At the r2SCAN level, Ti₃VTe₈ (R3̄m, no. 166) shows a mean density of states in a window of roughly ±0.4 eV centred on EF of 0.481 states/eV per atom, a spin polarization ratio near the Fermi energy of 36.51 % and a largest atomic spin magnetic moment of 1.797 μ_B.
At the PBEsol level, YB₆ (Pm3̄m, no. 221) shows a mean density of states in a window of roughly ±0.4 eV centred on EF of 0.119 states/eV per atom.
At the r2SCAN level, Nb₅Te₄ (I4/m, no. 87) shows a mean density of states in a window of roughly ±0.4 eV centred on EF of 0.601 states/eV per atom.
At the r2SCAN level, SnGe (Cm) shows a length of lattice vector a of 22.51 Å, a b of 4.320 Å, a c lattice constant of 6.154 Å, a mass per unit volume of 5.514 g/cm^3, an average nearest-neighbor distance of 2.584 Å and a lattice parameter β (conventional cell) of 105.7 degrees.
At the PBEsol level, PbBiSbO₆ (P312, no. 149) shows an enthalpy of formation of -1.24 eV atom⁻¹.
According to WC, CaMg4Ge3 (P4/mmm) has a cell volume per atom of 22.1 Å³/atom.
According to HSE06, the (11-20) surface of Hf2VCN2 (P3m1) (4.7 Å film) has an electron work function of 3.12 eV.
At the PBEsol level, ScPt₃Ga₃ (R3̄, no. 148) shows a mean density of states in a window of roughly ±0.4 eV centred on EF of 0.285 states/eV per atom.
At the HSE06 level, the (010) surface plane of Co₂Pt₄CuAl (Cm, no. 8) (film 5.4 angstroms in thickness) shows an electron work function of 4.67 eV.
According to LDA, the (001) surface plane of NbAu₂ (Cmcm, no. 63) (film 4.8 angstroms in thickness) has an electron work function of 5.06 eV.
According to PBEsol+D3, a sheet of In4Al3GaS6Se2 (remark: doubtful: it includes the strain energy of another functional's geometry) has a mixing energy relative to isostructural In₂Ga₂S₃Se and In₂Al₂S₃Se sheets of 4.835 meV per atom.
At the PBEsol level, Bi on the Mn site in kieserite-type H₂MnSeO₅ (site fraction 1/4) (remark: not the ground state; doubtful: the cell isn't fully relaxed) shows a cell spin magnetic moment of 14 μ_B and a largest atomic spin magnetic moment of 4.062 μ_B.
According to AM05, a neutral Ga vacancy in Mg₇In₂Ga (P3m1, no. 156) (70 atoms/cell) has a mean density of states in a window of roughly ±0.4 eV centred on EF of 0.367 states/eV per atom.
At the HSE06 level, Zr on the Ti site in Ti₃Ni₄ (R3̄, no. 148) (site fraction 1/12) shows a mean density of states in a window of roughly ±0.4 eV centred on EF of 0.486 states/eV per atom.
At the HISS level, Y₃RhSi₃ (P1̄, no. 2) shows a mean density of states in a window of roughly ±0.4 eV centred on EF of 0.411 states/eV per atom.
At the PBEsol level, a neutral Zn-on-La antisite (next to 4 Si and 3 Zn) in La2ZnSi (P21/m) (32-atom cell) shows a mean density of states in a window of roughly ±0.4 eV centred on EF of 0.923 states/eV per atom.